DFT results

Mn$_{2}$Fe$_{3}$Al$_{4}$ (space group P$\bar{3}$m1), pressurized to 12 GPa by vdW-DF-cx => theoretical bandgap 0.00 eV
CaPdGa (space group P2$_{1}$/c) by HSE12s => theoretical bandgap 0.00 eV
Cd2Hg2SeTe3 (space group Fmm2) by SOGGA11-X => theoretical bandgap 2.09 eV
NiSe$_{5}$SF$_{2}$ (space group P1) by HSE03 => theoretical bandgap 1.76 eV
KLi$_{3}$H$_{4}$Se$_{4}$ (space group P2) by DD-r2SCANH => theoretical bandgap 5.07 eV
TlMgSbBr$_{6}$ (space group P312) by HSE06 => theoretical bandgap 3.40 eV
Sn$_{2}$Pt$_{3}$S$_{5}$Se$_{5}$ (space group P3m1), cell parameters taken from Ti$_{2}$Pt$_{3}$S$_{5}$Se$_{5}$ by r2SCAN+D3(BJ) (remark: doubtful: the gap is so narrow that the bands may be crossed or inverted) => theoretical bandgap 0.08 eV
Al$_{6}$PAs$_{2}$Sb$_{3}$ (space group Cm) by GW (G0W0 from r2SCAN) => theoretical bandgap 1.51 eV
C4Br2F6Te (space group C2/c), at 6 GPa by r2SCAN+D3(BJ) => theoretical bandgap 2.35 eV
Mg2Pb2P3As (space group C2) by SCAN0 => theoretical bandgap 1.75 eV
Hf$_{2}$BiAs (space group R$\bar{3}$m) by LDA => theoretical bandgap 0.00 eV
Pt$_{7}$Ni$_{5}$ (space group Pmm2), biaxial ε$_{∥}$ = +1%, (010) plane by HSE06 => theoretical bandgap 0.00 eV
Ba2MnTaO6 (space group Fm-3m) by revTPSS => theoretical bandgap 0.00 eV
YSc4Mn5 (space group P4/mmm) by PBEsol => theoretical bandgap 0.00 eV
HfTiVSe$_{6}$ (space group Cm) by r2SCAN+D3(BJ) => theoretical bandgap 0.00 eV
TiNbNi$_{2}$Zn$_{2}$ (space group P$\bar{3}$m1), biaxial ε$_{∥}$ = -0.75%, (0001) plane by PBEsol => theoretical bandgap 0.00 eV